Formula  Case  Functional  Remark  Isotropic ²⁹Si hyperfine coupling a [MHz]  Axial ²⁹Si hyperfine coupling b (A∥ = a + 2b) [MHz]
diamond cubic silicon  complex of an Al substitutional and a Ga substitutional, charge -1, spin 1/2, about C3v symmetry, nucleus: Si with 4 Si at 2.35 to 2.36 Å, 5.83 Å from the atom with the most spin, mean of 3 alike  PBEsol on HSE06 geometries  the isotropic part lacks core polarization  -9.76  -1.79